DFT results

Q: What does r2SCAN give for a bromine substitutional on sulfur in Cu₂HgSiS₂Te₂ (space group C2, #5) (1 in every 8 substituted)?
A: The lattice constant a is 12.27 Å, the lattice constant b is 5.962 Å, the lattice constant c is 5.914 Å, the mean distance from the doped site to its 3 nearest neighbours is 2.888 Å and the change in volume per atom is 3.675 %.